Calculated properties

We ran RPBE on Ir(Si) Σ11 (113)/[1-10] symmetric tilt grain boundary, fcc Ir host with Si at the boundary (A = 0.86 nm² per solute) (remark: the same calculation in r2SCAN missed its lab check) and found that its segregation energy from a substitutional site in bulk Ir (negative if bound) (most stable site) is -0.52 eV.